Formula, Space group, Theory, Remark, ΔE_mix vs. Cm Cd3ZnTe4 and Cm Mg3ZnTe4 [meV/atom]
ordered Mg0.25Cd0.5Zn0.25Te, "Cm, monoclinic", HSE, doubtful: it includes the strain energy of another functional's geometry, 0.061